First-principles data

r²SCANh gives rhombohedral erbium bismuth oxide ErBiO3 in #161 (remark: 4f moments left out) a magnetic moment of 0.00 μB/atom.
r²SCAN+rVV10 gives GaSiAs in Imm2 a magnetic moment of 0.00 μB/atom.
r²SCANh predicts that WMo2O8 in P-3m1 has a magnetic moment of 0.02 μB/atom.
HSE gives tetragonal barium gold sulfide BaAu2S2 in #141 a magnetic moment of 0.00 μB/atom.
r²SCAN gives tetragonal yttrium copper silicide YCu4Si2 in #136 a magnetic moment of 0.00 μB/atom.
r²SCAN gives Fe5Ni4 in I4/mmm a magnetic moment of 1.89 μB/atom.
r²SCAN predicts that cubic BaSrMgWO6 in #216 has a magnetic moment of 0.00 μB/atom.
r²SCAN+U+rVV10 gives Fe7Ti5O18 in P1 a magnetic moment of 0.67 μB/atom.
r²SCAN gives rhombohedral GdHIF in #166 a magnetic moment of 0.00 μB/atom.
r²SCAN gives Ni3RuSi2 in P21/m a magnetic moment of 0.00 μB/atom.
r²SCAN+rVV10 predicts that AgMgF3 in Pnma has a magnetic moment of 0.00 μB/atom.
r²SCAN gives tetragonal neodymium copper silicide NdCu2Si2 in #139 (remark: 4f moments left out) a magnetic moment of 0.00 μB/atom.
r²SCAN predicts that tetragonal holmium zinc antimonide Ho2ZnSb4 in #115 (remark: 4f moments left out) has a magnetic moment of 0.00 μB/atom.
r²SCAN+rVV10 gives orthorhombic CdZn4Te4S in #44 a magnetic moment of 0.00 μB/atom.
r²SCAN gives Ruddlesden-Popper Ba2ZrO4 in #139 a magnetic moment of 0.00 μB/atom.
GGA-PBEsol gives monoclinic scandium sulfide Sc5S7 in #12 a magnetic moment of 0.00 μB/atom.